DFT results

rhombohedral TaW6N7 [R-3] | MACE-MPA-0 (machine-learned potential) (remark: without LO-TO splitting) | top optical phonon: 657 cm-1